| Compound | Case | Theory | Remark | Result |
|---|---|---|---|---|
| InGaZnO$_4$ with an amorphous structure | O atom (neighbours Ga at 1.83 Å (which has 4 O), Zn at 1.98 Å (4 O), Zn at 2.10 Å (4 O), In at 2.23 Å (6 O)), pristine, quenched model 8, 1 eV broadening, energies calibrated against the measured ZnO peak | r2SCAN with half a core hole | such values missed their lab check; a learned potential made the glass | E$_{onset}$ (O K-edge, σ = 0.25 Mb) 532.17 eV; O K-edge XAS centroid (528–548 eV) 539.08 eV; location of the 1st of 3 maxima in the O K-edge absorption cross-section 534.5 eV; photon energy of O K-edge absorption peak 2 of 3 538.1 eV; position of the 3rd of 3 oxygen K-edge X-ray absorption peaks 543.2 eV |
| SiO$_2$/Si(001) (model 2) | Si atom (bonded to 1 O at 1.61 Å, 1 H at 1.67 Å and 2 Si at 2.36 to 2.46 Å; bonded to the added H; 0.1 Å into the Si from the interface) at interstitial H (charge +1; 0.2 Å into the Si from the interface) in a stack | HSE06 ΔSCF | atoms' shifts narrowly missed their lab check; one small model of the interface; includes a wider rearrangement of the stack; atoms move off their sites; the frozen core made Si's shifts 12% too large in test molecules | Si 2p binding energy shift with respect to the average in the interior of defect-free silicon 2.64 eV |